Relaxed structures from a DFT study of Cl on S's site at the S core of the 30° Shockley partial in ZnS (F-43m)

They can include metastable forms and reference structures, such as a clean host or a free molecule. Learned potentials proposed many of the starting structures, and made any amorphous part.

The defect in the dipole's cell (ClS287Zn288, charge +2, net moment 1 μB), relaxed in r2SCAN:
576
Lattice="20.4859 -18.6917 0.9476 19.2474 18.6917 -1.1336 0 0 15.2456" pbc="T T T"
Zn 12.668 9.679 -0.456
Zn 25.897 9.746 -0.533
S 12.688 12.034 -0.458
S 25.891 12.064 -0.498
S 14.907 5.801 -0.394
S 21.552 5.831 -0.363
Zn 17.11 6.58 -0.359
Zn 23.732 6.63 -0.425
S 17.094 8.918 -0.396
S 23.709 8.951 -0.446
Zn 19.295 9.702 -0.394
S 19.304 12.039 -0.378
Zn 14.906 12.797 -0.388
Zn 21.501 12.829 -0.411
Zn 21.618 3.505 -0.276
S 21.534 15.164 -0.346
Zn 17.171 15.935 -0.304
S 17.462 -0.403 -0.057
S 24.023 -0.404 -0.073
Zn 13.129 0.362 -0.059
Zn 19.63 0.388 -0.081
Zn 26.152 0.438 -0.103
S 22.005 -3.503 0.093
Zn 17.584 -2.731 0.095
Zn 24.2 -2.742 0.117
S 15.409 -3.529 0.172
S 28.749 -3.447 0.223
Zn 28.735 -5.832 0.313
Zn 11.076 -2.867 0.344
S 13.276 -6.671 0.37
Zn 8.855 -5.898 0.526
Zn 30.988 -2.778 0.542
S 8.858 -3.575 0.576
S 35.438 -3.547 0.626
Zn 4.48 -2.732 0.72
Zn 9.135 0.392 0.679
S 4.563 -0.393 0.845
S 31.181 -0.4 0.809
S 37.775 -0.414 0.757
Zn 35.605 0.384 0.802
Zn 2.391 0.412 0.909
S 35.749 2.713 0.983
Zn 4.837 3.516 1.11
Zn 31.47 3.601 1.113
S 9.331 2.633 1.217
S 31.447 5.897 1.182
Zn 29.253 0.626 1.312
S 29.255 2.872 1.348
Zn 7.131 6.571 1.287
S 11.559 5.745 1.419
Zn 27.021 6.684 1.353
S 27.012 8.991 1.363
Zn 24.786 12.824 1.42
Zn 11.604 3.375 1.474
S 24.853 5.856 1.479
Zn 13.768 6.547 1.502
Zn 20.432 6.602 1.541
S 13.772 8.899 1.457
S 20.406 8.933 1.51
Zn 15.98 9.68 1.507
Zn 22.598 9.72 1.467
S 16.001 12.025 1.518
S 22.593 12.049 1.489
Zn 18.208 12.811 1.532
S 16.12 2.706 1.61
S 22.736 2.717 1.639
Zn 18.311 3.487 1.637
Zn 24.887 3.541 1.558
S 18.24 5.819 1.552
S 18.254 15.151 1.595
Zn 20.458 15.954 1.573
S 20.736 -0.401 1.84
S 27.324 -0.386 1.831
Zn 16.336 0.382 1.828
Zn 22.901 0.394 1.819
S 14.174 -0.417 1.881
S 23.095 -15.951 2.033
S 18.692 -3.508 2.011
S 25.356 -3.491 2.042
Zn 20.879 -2.732 1.99
Zn 18.708 -15.173 2.06
S 18.764 -12.843 2.13
S 25.383 -12.843 2.133
Zn 20.97 -12.053 2.104
S 20.987 -9.718 2.123
Zn 23.192 -8.945 2.131
S 23.185 -6.603 2.094
Zn 18.752 -5.838 2.094
Zn 25.39 -5.845 2.133
Zn 27.564 -2.753 2.09
Zn 14.293 -2.741 2.064
Zn 14.413 -12.045 2.215
S 27.627 -9.76 2.207
Zn 16.59 -8.943 2.169
S 16.56 -6.619 2.154
S 29.848 -6.617 2.235
S 12.14 -3.589 2.25
S 14.394 -9.734 2.257
Zn 29.836 -8.984 2.289
Zn 12.163 -5.895 2.274
Zn 9.969 -8.943 2.387
S 9.952 -6.63 2.433
Zn 32.072 -5.886 2.39
S 32.11 -3.523 2.45
Zn 7.761 -2.935 2.5
Zn 34.349 -2.772 2.535
Cl 7.753 -0.514 2.507
S 5.542 -3.533 2.618
S 34.486 -0.424 2.697
Zn 32.355 0.428 2.737
Zn 38.874 0.392 2.673
S 1.32 -0.398 2.815
Zn 5.562 0.436 2.76
Zn 34.699 3.525 2.9
S 5.97 2.703 3.01
S 32.485 2.738 3.003
Zn 30.349 6.679 3.101
Zn 8.259 3.344 3.183
S 8.241 5.732 3.188
S 28.143 5.928 3.248
Zn 28.119 3.64 3.266
Zn 10.447 6.545 3.308
S 10.453 8.908 3.257
Zn 25.9 9.756 3.279
S 25.894 12.074 3.314
S 12.771 2.67 3.421
S 14.913 5.804 3.416
S 21.554 5.832 3.449
Zn 23.734 6.633 3.388
S 17.098 8.921 3.415
S 23.713 8.955 3.367
Zn 12.666 9.679 3.354
Zn 19.298 9.704 3.418
S 12.688 12.034 3.353
S 19.307 12.041 3.434
Zn 14.905 12.798 3.423
Zn 21.505 12.831 3.405
S 26.008 2.746 3.469
Zn 14.969 3.462 3.496
Zn 21.616 3.505 3.536
Zn 17.115 6.582 3.451
S 21.541 15.166 3.467
Zn 17.173 15.935 3.51
S 19.44 2.713 3.557
S 10.849 -0.495 3.666
S 17.44 -0.4 3.749
S 24.023 -0.403 3.743
Zn 12.963 0.327 3.746
Zn 19.613 0.388 3.728
Zn 26.152 0.44 3.71
Zn 21.996 -15.167 3.939
S 22.007 -3.502 3.909
Zn 17.571 -2.728 3.907
Zn 24.201 -2.741 3.93
S 19.786 -15.966 3.958
S 22.065 -12.833 4.006
Zn 17.684 -12.053 4.044
Zn 24.275 -12.054 4.028
S 24.305 -9.713 4.038
Zn 19.885 -8.944 4.031
S 19.864 -6.61 4.003
S 26.526 -6.599 4.048
Zn 22.062 -5.841 3.994
S 15.39 -3.512 3.983
S 28.75 -3.447 4.033
S 15.48 -12.846 4.112
S 17.684 -9.725 4.071
Zn 26.52 -8.956 4.093
Zn 15.449 -5.836 4.058
Zn 28.737 -5.831 4.122
Zn 11.03 -2.712 4.136
Zn 13.289 -8.953 4.168
S 13.264 -6.639 4.178
S 11.08 -9.705 4.28
Zn 8.848 -5.844 4.355
S 8.833 -3.522 4.425
S 35.439 -3.546 4.438
Zn 30.989 -2.778 4.353
Zn 4.49 -2.735 4.558
S 31.181 -0.4 4.619
S 37.777 -0.415 4.572
Zn 35.607 0.382 4.614
S 4.6 -0.397 4.675
Zn 2.418 0.407 4.725
S 35.752 2.711 4.794
Zn 4.838 3.518 4.907
Zn 31.471 3.607 4.924
S 31.448 5.903 4.992
Zn 29.255 0.63 5.123
S 9.418 2.651 5.133
Zn 7.128 6.59 5.058
S 29.256 2.876 5.159
S 11.582 5.803 5.235
Zn 27.021 6.688 5.165
S 27.013 8.996 5.175
Zn 24.8 12.849 5.234
Zn 11.625 3.455 5.286
S 24.853 5.858 5.291
Zn 13.793 6.574 5.311
S 13.782 8.92 5.269
S 20.411 8.937 5.322
Zn 15.991 9.691 5.318
Zn 22.603 9.729 5.278
S 16.008 12.035 5.329
S 22.605 12.058 5.302
Zn 18.215 12.817 5.345
S 16.12 2.712 5.425
Zn 18.311 3.49 5.449
Zn 24.886 3.542 5.369
S 18.243 5.822 5.364
Zn 20.435 6.606 5.353
S 18.262 15.156 5.408
Zn 20.468 15.958 5.388
Zn 9.794 0.308 5.488
S 22.734 2.717 5.451
S 27.327 -0.384 5.642
Zn 16.306 0.384 5.628
Zn 22.89 0.393 5.63
S 14.137 -0.401 5.672
S 20.722 -0.4 5.65
S 23.1 -15.953 5.835
S 18.683 -3.504 5.822
Zn 20.872 -2.731 5.801
Zn 18.711 -15.175 5.872
S 18.767 -12.845 5.94
S 25.384 -12.837 5.926
Zn 20.972 -12.054 5.916
S 20.991 -9.72 5.933
Zn 23.195 -8.945 5.941
S 23.189 -6.603 5.904
Zn 18.749 -5.835 5.905
Zn 25.393 -5.844 5.942
S 25.359 -3.49 5.852
Zn 27.567 -2.752 5.901
Zn 14.267 -2.72 5.876
Zn 14.411 -12.031 6.026
S 27.627 -9.746 6.003
Zn 16.588 -8.936 5.98
S 16.555 -6.611 5.964
S 29.849 -6.613 6.045
S 12.102 -3.539 6.034
S 14.389 -9.716 6.068
Zn 29.838 -8.98 6.096
Zn 12.15 -5.85 6.078
Zn 9.968 -8.933 6.195
S 9.951 -6.619 6.24
Zn 32.074 -5.883 6.202
S 32.111 -3.521 6.261
Zn 34.351 -2.771 6.346
S 5.567 -3.517 6.441
Zn 7.751 -2.702 6.359
S 7.819 -0.392 6.542
S 34.486 -0.423 6.508
Zn 32.355 0.429 6.547
Zn 38.887 0.392 6.483
S 1.335 -0.394 6.627
Zn 5.698 0.459 6.574
Zn 34.7 3.525 6.709
S 32.486 2.739 6.812
S 5.953 2.771 6.816
Zn 8.216 3.5 6.937
Zn 30.351 6.685 6.911
S 8.228 5.84 6.987
Zn 28.119 3.643 7.076
S 28.144 5.931 7.059
Zn 10.456 6.574 7.124
S 10.459 8.933 7.072
Zn 25.9 9.758 7.092
S 25.895 12.076 7.128
S 12.787 2.709 7.236
S 14.919 5.82 7.231
Zn 23.732 6.634 7.199
S 17.103 8.928 7.227
S 23.713 8.956 7.179
Zn 12.673 9.69 7.168
Zn 19.304 9.711 7.229
S 12.692 12.043 7.166
S 19.315 12.047 7.246
Zn 14.91 12.803 7.236
Zn 21.514 12.841 7.216
S 26.009 2.747 7.279
Zn 14.988 3.485 7.314
Zn 21.612 3.504 7.349
S 21.553 5.831 7.262
Zn 17.123 6.591 7.265
S 21.554 15.175 7.281
Zn 17.176 15.938 7.32
S 19.435 2.712 7.37
S 24.024 -0.404 7.549
Zn 19.591 0.384 7.538
Zn 26.152 0.441 7.518
S 10.916 -0.426 7.571
S 17.411 -0.397 7.559
Zn 13.048 0.4 7.572
Zn 22.003 -15.168 7.746
S 22.008 -3.504 7.715
Zn 17.558 -2.724 7.717
Zn 24.202 -2.742 7.739
S 19.792 -15.966 7.768
S 22.07 -12.834 7.815
Zn 24.283 -12.057 7.833
S 24.308 -9.714 7.848
Zn 19.888 -8.945 7.84
S 19.867 -6.612 7.809
Zn 22.064 -5.842 7.803
S 15.371 -3.503 7.791
S 28.751 -3.445 7.844
S 15.482 -12.846 7.916
Zn 17.686 -12.054 7.852
S 17.687 -9.727 7.877
Zn 26.521 -8.953 7.899
S 26.527 -6.596 7.858
Zn 15.441 -5.829 7.868
Zn 28.738 -5.829 7.933
Zn 10.995 -2.714 7.927
Zn 13.283 -8.928 7.977
S 13.248 -6.609 7.985
S 11.08 -9.698 8.088
Zn 8.847 -5.849 8.16
S 8.833 -3.533 8.227
S 35.442 -3.543 8.249
Zn 30.99 -2.776 8.164
Zn 4.505 -2.707 8.36
S 31.181 -0.399 8.43
S 37.779 -0.412 8.379
Zn 35.608 0.384 8.423
S 4.617 -0.37 8.477
Zn 2.437 0.412 8.542
Zn 8.97 0.396 8.517
S 35.752 2.713 8.604
Zn 4.83 3.531 8.719
Zn 31.471 3.604 8.733
S 31.448 5.9 8.799
Zn 29.253 0.629 8.932
S 9.31 2.704 8.863
Zn 7.114 6.623 8.88
S 29.256 2.874 8.968
S 11.561 5.771 9.047
Zn 27.022 6.688 8.975
S 27.014 8.995 8.986
Zn 24.801 12.858 9.044
Zn 11.572 3.404 9.085
S 24.854 5.858 9.101
Zn 13.773 6.557 9.124
S 13.777 8.909 9.081
S 20.411 8.937 9.134
Zn 15.986 9.686 9.129
Zn 22.603 9.731 9.089
S 16.007 12.03 9.141
S 22.608 12.061 9.113
S 16.115 2.706 9.242
Zn 24.886 3.542 9.18
S 18.24 5.819 9.178
Zn 20.433 6.605 9.165
Zn 18.214 12.815 9.155
S 18.261 15.155 9.218
Zn 20.467 15.958 9.195
S 22.735 2.716 9.261
Zn 18.309 3.486 9.265
S 20.729 -0.403 9.448
Zn 22.895 0.392 9.436
S 14.102 -0.401 9.524
S 27.325 -0.384 9.452
Zn 16.29 0.378 9.456
S 23.095 -15.946 9.649
S 18.685 -3.509 9.622
Zn 20.873 -2.734 9.607
Zn 18.713 -15.174 9.68
S 25.38 -12.824 9.746
Zn 20.976 -12.055 9.725
S 20.992 -9.72 9.744
S 23.189 -6.604 9.715
Zn 18.752 -5.839 9.711
S 25.359 -3.491 9.663
Zn 27.566 -2.752 9.712
Zn 14.259 -2.728 9.694
S 18.769 -12.844 9.75
Zn 14.413 -12.038 9.83
S 27.623 -9.72 9.82
Zn 16.591 -8.941 9.786
Zn 23.198 -8.946 9.751
S 16.558 -6.617 9.763
Zn 25.394 -5.845 9.753
S 14.393 -9.725 9.861
Zn 29.839 -8.969 9.912
S 29.85 -6.604 9.858
Zn 12.138 -5.819 9.893
S 12.07 -3.49 9.865
Zn 9.971 -8.934 10.007
Zn 32.075 -5.879 10.014
S 9.95 -6.62 10.05
S 32.112 -3.518 10.073
S 5.581 -3.505 10.25
Zn 34.351 -2.769 10.157
Zn 7.787 -2.739 10.166
S 34.486 -0.421 10.318
Zn 38.883 0.394 10.292
S 1.329 -0.394 10.431
S 7.885 -0.406 10.372
Zn 5.714 0.419 10.396
Zn 32.355 0.429 10.358
Zn 34.7 3.525 10.519
S 5.932 2.746 10.628
S 32.486 2.739 10.623
Zn 8.17 3.503 10.734
Zn 30.35 6.673 10.72
S 8.217 5.842 10.796
Zn 28.118 3.637 10.887
S 28.142 5.925 10.869
Zn 10.448 6.566 10.933
S 10.456 8.926 10.883
Zn 25.896 9.75 10.901
S 25.888 12.067 10.939
S 12.744 2.657 11.039
S 14.903 5.796 11.042
Zn 23.732 6.631 11.01
S 17.096 8.918 11.038
S 23.709 8.953 10.989
Zn 12.67 9.686 10.979
Zn 19.297 9.704 11.04
S 12.69 12.04 10.976
Zn 14.908 12.801 11.046
Zn 21.509 12.836 11.025
S 26.007 2.744 11.09
Zn 14.955 3.456 11.123
S 21.552 5.83 11.073
Zn 17.108 6.578 11.075
S 19.31 12.041 11.057
S 21.548 15.171 11.091
Zn 17.173 15.937 11.129
S 19.442 2.711 11.181
Zn 21.617 3.504 11.159
S 17.448 -0.406 11.35
Zn 19.619 0.385 11.339
Zn 26.151 0.438 11.329
S 24.022 -0.405 11.359
Zn 13.016 0.359 11.448
S 22.006 -3.505 11.525
Zn 17.569 -2.734 11.52
S 19.788 -15.965 11.581
Zn 21.998 -15.165 11.558
S 22.068 -12.831 11.629
S 19.864 -6.613 11.62
Zn 22.063 -5.843 11.615
S 15.389 -3.523 11.585
Zn 24.201 -2.744 11.55
S 15.481 -12.845 11.726
Zn 17.686 -12.055 11.663
Zn 24.279 -12.051 11.651
S 17.686 -9.727 11.687
S 24.306 -9.71 11.664
Zn 19.887 -8.946 11.651
Zn 26.518 -8.947 11.721
S 26.526 -6.591 11.674
Zn 15.449 -5.848 11.671
Zn 28.737 -5.827 11.747
S 28.75 -3.443 11.657
Zn 13.289 -8.959 11.772
S 13.262 -6.646 11.762
S 11.081 -9.712 11.895
Zn 11.03 -2.829 11.857
Zn 8.844 -5.877 11.976
Zn 30.99 -2.775 11.976
S 8.833 -3.563 12.053
S 35.44 -3.544 12.06
Zn 4.499 -2.716 12.167
S 11.023 -0.557 12.18
S 31.182 -0.399 12.242
S 37.775 -0.413 12.188
Zn 35.605 0.385 12.235
S 4.598 -0.379 12.285
Zn 2.421 0.412 12.343
Zn 8.952 0.412 12.297
S 35.751 2.714 12.416
Zn 4.822 3.525 12.532
Zn 31.47 3.602 12.546
S 9.296 2.708 12.648
S 31.447 5.898 12.613
Zn 29.253 0.627 12.744
Zn 7.114 6.61 12.702
S 29.255 2.872 12.78
Zn 27.019 6.678 12.786
S 27.008 8.984 12.796
Zn 11.567 3.393 12.897
S 11.558 5.76 12.855
S 24.851 5.853 12.912
Zn 13.768 6.551 12.935
S 13.773 8.902 12.891
S 20.407 8.935 12.945
Zn 15.982 9.681 12.94
Zn 22.6 9.727 12.9
S 22.602 12.056 12.924
Zn 24.796 12.846 12.854
S 16.123 2.704 13.046
Zn 24.887 3.538 12.991
S 18.239 5.821 12.987
Zn 20.432 6.605 12.976
S 16.002 12.026 12.952
Zn 18.209 12.812 12.965
S 18.254 15.152 13.028
Zn 20.459 15.955 13.002
S 22.736 2.714 13.073
Zn 18.312 3.491 13.072
Zn 22.897 0.391 13.249
S 14.243 -0.434 13.314
S 20.73 -0.402 13.264
S 27.324 -0.385 13.264
Zn 16.384 0.383 13.259
S 18.687 -3.509 13.434
Zn 20.875 -2.733 13.419
S 23.088 -15.948 13.463
Zn 18.711 -15.173 13.494
Zn 20.974 -12.054 13.539
S 23.187 -6.604 13.529
Zn 18.749 -5.839 13.522
S 25.357 -3.492 13.477
Zn 14.306 -2.758 13.507
Zn 27.565 -2.753 13.525
S 18.767 -12.843 13.563
S 25.378 -12.831 13.56
Zn 14.412 -12.04 13.642
S 20.99 -9.719 13.558
S 27.623 -9.731 13.637
Zn 16.588 -8.944 13.598
Zn 23.196 -8.946 13.568
S 16.556 -6.62 13.577
Zn 25.392 -5.846 13.57
S 14.389 -9.728 13.675
Zn 29.838 -8.977 13.724
S 29.849 -6.61 13.67
Zn 12.18 -5.953 13.706
S 12.173 -3.66 13.689
Zn 9.968 -8.965 13.817
Zn 32.073 -5.883 13.825
S 9.958 -6.656 13.856
S 32.111 -3.521 13.884
Zn 34.35 -2.771 13.969
Zn 7.766 -2.731 13.963
S 5.57 -3.517 14.059
S 7.806 -0.401 14.146
S 34.486 -0.423 14.13
Zn 38.874 0.394 14.102
S 1.319 -0.396 14.238
Zn 5.664 0.427 14.207
Zn 32.354 0.428 14.171
Zn 34.699 3.525 14.332
S 5.927 2.744 14.443
S 32.484 2.738 14.436
Zn 30.349 6.67 14.536
Zn 8.177 3.472 14.554
S 8.222 5.812 14.615
Zn 28.119 3.635 14.7
S 28.141 5.923 14.682
Zn 10.45 6.553 14.746
S 10.455 8.915 14.694
S 12.767 2.66 14.84
S 26.008 2.744 14.903
Zn 14.971 3.464 14.929
S 19.442 2.713 14.99
S 11.054 -0.609 15.184
S 19.787 -15.965 15.394
Zn 21.999 -15.167 15.374
S 22.067 -12.833 15.443
S 19.862 -6.611 15.433
Zn 22.06 -5.841 15.426
S 15.478 -12.845 15.54
Zn 17.683 -12.054 15.475
Zn 24.282 -12.06 15.469
S 17.682 -9.726 15.501
S 24.306 -9.717 15.478
Zn 26.521 -8.961 15.54
Zn 19.883 -8.944 15.463
S 26.526 -6.601 15.488
Zn 15.455 -5.852 15.492
Zn 13.294 -8.98 15.602
S 11.079 -9.716 15.715
